SnV2Br6 (P312) / r2SCAN+rVV10 / mean surface energy of the equilibrium shape: 0.29 J/m² / share of the equilibrium shape on its main form of face: 58 % / flatness of the equilibrium shape: 1 / elongation of the equilibrium shape: 1.91 / sphericity of the equilibrium shape: 0.88 / formation energy of a 5 nm particle: -1.004 eV per atom
Si₃₉P₂Se₄₀S₃₉ (P1) / HSE / calculated band gap: 1.25 eV
ScTa₄Ge₃(110) (I4/mcm) / r²SCAN / surface energy: 1.92 J/m2
ilmenite-type ZnTiO3 (R-3) / r²SCAN / formation energy: -2.65 eV/atom [measured: formation enthalpy -309.1 kcal/mol (298 K)]
Ac₂MgGeO₆(101̄4) (R3̄) / r²SCAN / ionization potential: 6.13 eV
MoTe₅O₁₈(010) (Pc) / HSE06, as a correction to r2SCAN+rVV10 / ionisation energy by HSE06: 11.02 eV / electron affinity by HSE06 at the most stable face: 7.94 eV
V₂S₅ (P3̄m1) / r2SCAN+rVV10 / largest atomic moment: 1.01 μB / magnetisation: 0.09 T / size of the spin polarisation at Fermi level: 41 % / lead of parallel spins over the best other order: -13 meV per magnetic atom
CsLuSc2Zr2N6 (P-3m1) / GGA-PBEsol / shear modulus: 99 GPa / Young's modulus: 246 GPa
UO₂(SeO₃) (P2₁/m), (101) facet / r2SCAN+rVV10 (remark: perhaps lowered by a distortion) / surface energy: 0.71 J/m2
Bi14O16(SO2)(SO4)4 (C2) / r2SCAN+rVV10 / magnetic moment: 0.00 μB/atom
Cu₅Si (C2/m) / r²SCAN / magnetic moment: 0.00 μB/atom
RhInBi (Fmmm) / r²SCAN / volume: 21.4 Å³/atom
K₃BiO (Cm) / G0W0 from r2SCAN (with r2SCAN's spin-orbit coupling added) / calculated least direct gap by G0W0 with spin-orbit coupling: 1.28 eV / calculated excess of the least direct gap over the band gap by G0W0 with spin-orbit coupling: 0.03 eV
RhTi4Te10 (C2/m) / r2SCAN+rVV10 / bulk modulus: 30 GPa
Sr₂NF (R3̄m) / DD-RSH-CAM / calculated band gap by DD-RSH-CAM: 3.50 eV
Mg15V2O18 (C2/m) / r2SCAN+U / formation energy: -2.96 eV/atom
CuZnBeAlTe4 (I-4) / r²SCAN / volume: 26.4 Å³/atom
RhTi₃Se₆ (R3̄) / r²SCAN / volume: 19.9 Å³/atom
LiNd₅S₈ (I4̄) / G0W0 from r2SCAN (remark: 4f levels left out) / least direct gap by G0W0 from r2SCAN: 3.18 eV / excess of the least direct gap over the band gap by G0W0 from r2SCAN: 0.00 eV
La₂SbTe (R3̄m) / DFT-LDA / surface energy of the lowest termination of the easiest face: 0.60 J/m² / work function of the lowest termination of the easiest face: 3.32 eV
Zr₂WRe₃(21̄1̄3) (R3̄) / r²SCAN / surface energy: 3.05 J/m2
Cu₃Be₂B₃Te₈ (P4̄) / DD-RSH-CAM with spin-orbit coupling / calculated excess of the least direct gap over the band gap by DD-RSH-CAM: 0.00 eV
Fe₄BAs₂ (I4/mcm) / r²SCAN / mean surface energy of the equilibrium shape: 0.65 J/m² / share of the equilibrium shape on its main form of face: 81 % / flatness of the equilibrium shape: 1 / elongation of the equilibrium shape: 2.32 / sphericity of the equilibrium shape: 0.77 / formation energy of a 5 nm particle: -0.016 eV per atom
KGdO₂ (R3̄m) / r2SCAN+rVV10 / magnetic moment: 0.00 μB/atom
LiReO₄ (P1̄) / r²SCAN / bulk modulus: 36 GPa
SnGe₆(415̄0) (R3̄) / r2SCAN+rVV10 / surface energy: 1.16 J/m2
Ba₇Ru₈O₃₂ (P1) / r²SCAN / shear modulus: 15 GPa / Young's modulus: 39 GPa
NaMoSeS (P-1) / r2SCAN+rVV10 / magnetic moment: 0.00 μB/atom
Ba₉MnSn₈Ge₉ (R3m) / r²SCAN / formation energy: -0.62 eV/atom
SnGe₈(011̄2) (P3̄) / r2SCAN+rVV10 / surface energy: 1.19 J/m2
TiNbMoN3 (R3) / r²SCAN / formation energy: -1.28 eV/atom
half-Heusler FeTiTe(110), NSP calculation / r²SCAN / surface energy: 1.63 J/m2